Formula	Space group	Theory	Remark	Highest Γ-point phonon frequency [cm-1]
Zn2SeTe	P3m1	LDA	without LO-TO splitting	221